First-principles data

[r²SCAN] 3C-carborundum: relative total energy (Pmma phase taken as zero) = -905.7 meV/atom
[r2SCAN+SOC] zinc-blende SiGe (F-43m) (remark: doubtful: it includes the strain energy of another functional's geometry): relative total energy (Pmma phase taken as zero) = 3.32 meV/atom
[PBE] Zr2LaKO6 (Imm2): relative total energy (Pmma phase taken as zero) = 29.98 meV/atom
[rSCAN] SiSn (Pm-3m) (remark: doubtful: it includes the strain energy of another functional's geometry): relative total energy (Pmma phase taken as zero) = 515.6 meV/atom